Simulation summary

When Co1 Ga1 Ge1 [F-43m, no. 216] is calculated with DFT (PBEsol), the density of states within about 0.2 eV of the Fermi level is 0.653 states/eV per atom, the mean Fermi velocity is 5.829 10⁵ m/s, the shear modulus (Hill average) is 44.25 GPa, the Young's modulus (Hill average) is 120.1 GPa, the elastic constant C11 is 190.1 GPa and the elastic constant C12 is 114.7 GPa.
We ran hybrid DFT (HSE06) on SrNiRuGe2 [I-4m2] and found that its density of states within about 0.2 eV of the Fermi level is 0.234 states/eV per atom, its shear modulus (Hill average) is 59.92 GPa, its Young's modulus (Hill average) is 145.2 GPa, its elastic constant C11 is 192.9 GPa, its elastic constant C12 is 62.68 GPa and its elastic constant C13 is 53.54 GPa.
We ran hybrid DFT (HSE06) on Cu5 Pt2 Zn1 [I4/mmm, no. 139] and found that its density of states within about 0.2 eV of the Fermi level is 0.158 states/eV per atom.
When Cd1 Cu2 S2 Sn1 Te2 [Fmm2, no. 42] (at 1 GPa) is calculated with DFT (LDA), the density of states within about 0.2 eV of the Fermi level is 0.087 states/eV per atom.
We ran TPSS on C4 Ge1 Pb5 [I-4m2, no. 119] (+1% biaxial strain in (001), no Poisson relaxation) and found that its density of states within about 0.2 eV of the Fermi level is 0.136 states/eV per atom.
When Fe2 Mo1 N1 Sc1 [P4/mmm, no. 123] (with the lattice vectors of MoFe₂GaN) is calculated with r2SCAN+SOC, the density of states within about 0.2 eV of the Fermi level is 0.511 states/eV per atom, the largest spin moment on one atom is 2.230 μB and the largest orbital moment on one atom, in size is 0.060 μB.
We ran vdW-DF3-opt1 on C3 Nb4 Ti2 [P-3m1, no. 164] and found that its density of states within about 0.2 eV of the Fermi level is 0.858 states/eV per atom.
When Ba1 Sb2 Sn1 Zn1 [Cmc2₁, no. 36] is calculated with DFT (PBEsol), the density of states within about 0.2 eV of the Fermi level is 0.151 states/eV per atom.
When Mo4 Nb1 Ti1 [Cmmm, no. 65] is calculated with WC+SOC, the density of states within about 0.2 eV of the Fermi level is 0.592 states/eV per atom.
We ran rMS-RPBEl on ordered Ge₀.₄Si₀.₆ [P6₃/mmc, no. 194] and found that its density of states within about 0.2 eV of the Fermi level is 0.349 states/eV per atom.
We ran r2SCAN+SOC on Ca2 Cu1 Ga1 Rh1 [Imm2, no. 44] (at 1 GPa) and found that its density of states within about 0.2 eV of the Fermi level is 0.472 states/eV per atom.
When Mo3 Nb1 W2 [Amm2, no. 38] is calculated with DFT (PBEsol), the density of states within about 0.2 eV of the Fermi level is 0.480 states/eV per atom, the shear modulus (Hill average) is 127.1 GPa, the Young's modulus (Hill average) is 330.9 GPa, the Drude plasma energy (mean over directions) is 7.600 eV, the resistivity times mean free path, ρλ (mean over directions) is 7.675 10⁻¹⁶ Ω m² and the Poisson's ratio (Hill average) is 0.301.
We ran DFT (r2SCAN) on In1 Zr3 [P6₃/mmc, no. 194] (with the lattice vectors of Ti₃In) and found that its density of states within about 0.2 eV of the Fermi level is 0.732 states/eV per atom.
When C1 N1 Nb1 Ta1 [P-3m1, no. 164] (with the lattice vectors of TaMoCN) is calculated with GAM, the density of states within about 0.2 eV of the Fermi level is 0.499 states/eV per atom.
When Ca1 Cu2 Ge1 Si1 [I4mm, no. 107] is calculated with OFR2, the density of states within about 0.2 eV of the Fermi level is 0.307 states/eV per atom.
We ran PBEsol+U on Y2Ni2Ga [Immm] and found that its density of states within about 0.2 eV of the Fermi level is 0.713 states/eV per atom.
We ran DFT (r2SCAN) on Ag1 Cu1 Ir1 Ti1 [F-43m, no. 216] (with the lattice vectors of TiIrPdCu) and found that its density of states within about 0.2 eV of the Fermi level is 0.591 states/eV per atom and its mean Fermi velocity is 4.413 10⁵ m/s.
We ran SOGGA on Li3 Ru1 [P6₃/mmc, no. 194] and found that its density of states within about 0.2 eV of the Fermi level is 0.899 states/eV per atom, its spin polarisation near the Fermi level is -37.33 % and its largest spin moment on one atom is 0.650 μB.
When Cu1 Mo1 [P2₁/m, no. 11] is calculated with HSE12s+SOC, the density of states within about 0.2 eV of the Fermi level is 0.473 states/eV per atom and the mean Fermi velocity is 5.022 10⁵ m/s.
We ran BEEF-vdW on S3 Se2 Te1 Zr3 [P3m1, no. 156] ((0001) in-plane biaxial strain of -1.6%) and found that its density of states within about 0.2 eV of the Fermi level is 0.224 states/eV per atom, its energy relative to the unstrained cell is 4.732 meV/atom and its mean in-plane stress, positive in tension is -1.876 GPa.
We ran MS2 on Zn3Ir [I4/mmm] (on the lattice of Zn3Al) and found that its density of states within about 0.2 eV of the Fermi level is 0.389 states/eV per atom and its mean Fermi velocity is 6.630 10⁵ m/s.
When ZrTiN2 [R-3m] is calculated with hybrid DFT (HSE06), the density of states within about 0.2 eV of the Fermi level is 0.331 states/eV per atom and the mean Fermi velocity is 8.037 10⁵ m/s.
When Ag2 La1 Zn1 [R-3m, no. 166] (with the lattice vectors of SrAg₂Zn) is calculated with DFT (PBEsol), the density of states within about 0.2 eV of the Fermi level is 0.860 states/eV per atom, the mean Fermi velocity is 4.161 10⁵ m/s, the Drude plasma energy (mean over directions) is 4.831 eV, the Drude plasma energy (in the basal plane) is 5.460 eV, the Drude plasma energy (along c) is 3.222 eV and the resistivity times mean free path, ρλ (mean over directions) is 11.84 10⁻¹⁶ Ω m².
When Al1 Y1 Zn2 [R-3m, no. 166] (with the lattice vectors of YPd₂Al) is calculated with PBEsol+SOC, the density of states within about 0.2 eV of the Fermi level is 0.425 states/eV per atom and the mean Fermi velocity is 6.101 10⁵ m/s.
We ran DFT (r2SCAN) on Al3 Ni2 Pt1 [Cmmm, no. 65] and found that its density of states within about 0.2 eV of the Fermi level is 0.382 states/eV per atom.
When In2AgSn2 [P3m1] is calculated with DFT (PBEsol), the density of states within about 0.2 eV of the Fermi level is 0.479 states/eV per atom, the Drude plasma energy (mean over directions) is 7.390 eV, the Drude plasma energy (in the basal plane) is 7.053 eV, the Drude plasma energy (along c) is 8.021 eV, the resistivity times mean free path, ρλ (mean over directions) is 9.982 10⁻¹⁶ Ω m² and the resistivity times mean free path, ρλ (in the basal plane) is 10.93 10⁻¹⁶ Ω m².
When Pd7In [I4/mmm] (+1% uniaxial strain along [100]) is calculated with v2-sregTM, the density of states within about 0.2 eV of the Fermi level is 1.228 states/eV per atom.
We ran vdW-DF-cx on Ga1 Mg6 Zn1 [I4/mmm, no. 139] and found that its density of states within about 0.2 eV of the Fermi level is 0.374 states/eV per atom.
When Ag1 Ir2 Sc3 [P4/mmm, no. 123] is calculated with AM05 (remark: doubtful), the density of states within about 0.2 eV of the Fermi level is 0.445 states/eV per atom.
When SrMgAgSn2 [I-4m2] is calculated with r2SCAN+D3(BJ), the density of states within about 0.2 eV of the Fermi level is 0.209 states/eV per atom.
We ran DFT (r2SCAN) on MnCo2Sn [Fm-3m] (+1.5% uniaxial strain along [110]) and found that its density of states within about 0.2 eV of the Fermi level is 0.455 states/eV per atom, its mean Fermi velocity is 4.705 10⁵ m/s, its spin polarisation near the Fermi level is 12.91 %, its largest spin moment on one atom is 3.478 μB, its energy relative to the unstrained cell is 2.185 meV/atom and its uniaxial stress, positive in tension is 3.543 GPa. In experiments on unstrained MnCo2Sn (L2_1, Fm-3m), the ordered moment is 3.6 μB (for Mn).
We ran r2SCAN+SOC on Al2 Cu1 Ga1 La1 [I4mm, no. 107] ((001) in-plane biaxial strain of +1.5%) and found that its density of states within about 0.2 eV of the Fermi level is 0.283 states/eV per atom, its energy relative to the unstrained cell is 3.487 meV/atom and its mean in-plane stress, positive in tension is 1.955 GPa.